| compound | space group | case | theory | remark | result |
|---|---|---|---|---|---|
| Fe2Ni2Tl2TeS3 | C2 | - | PBEsol | not the ground state | net moment 0.41 μB/atom |
| PtPd2Ni3Si3(0 1 0) | #38 | 5.3 Å film | PBEsol | - | density of states within about 0.2 eV of the Fermi level 0.320 states/eV per atom |